SbAsTeSe2 (space group R3m), electrons; r2SCAN + SOC (remark: The undoped crystal's own electrons and holes change the coefficient by 10 μV/K or more up to 10¹⁹ per cm³ at 600 K and up to 10¹⁹ at 900 K, and the second set's often at heavier doping and lower temperature too. Those values hang on the gap, and on giving electrons and holes the same relaxation time. r2SCAN usually makes a gap too narrow. HSE06 gives these bands a gap of 0.32 eV); peak relaxation-time-normalized power factor at 600 K with S at least 100 μV K⁻¹ in absolute value: 43 ×10¹⁰ W/(m K² s)